Computed values

1. aqueous cleavage of the Si-Si bond of SiH3-SiH3 (a cluster model of silicon) by F⁻, 3 further explicit waters, etchant at 1 mol/L, associative path: ωB97M-V/SMD//B3LYP-D4 (remark: this method missed its lab check; the change with temperature is unreliable) ΔG‡ at 80 °C (maximum rise in G from the reactants or any prior minimum) 95.7 kJ mol⁻¹, lg(k/s⁻¹) per bond from Eyring theory at 80 °C and c(etchant) = 1 mol/L -1.3
2. aqueous cleavage of the Si-C bond of Si(OH)3-CH2SiH3 (a cluster model of SiC or SiCO) by water (helped by NH3), 3 further explicit waters, etchant at 1 mol/L, associative path: ωB97M-V/SMD//B3LYP-D4 (remark: this method missed its lab check; the change with temperature is unreliable) ΔG‡ at 80 °C (maximum rise in G from the reactants or any prior minimum) 145.9 kJ mol⁻¹, lg(k/s⁻¹) per bond from Eyring theory at 80 °C and c(etchant) = 1 mol/L -8.7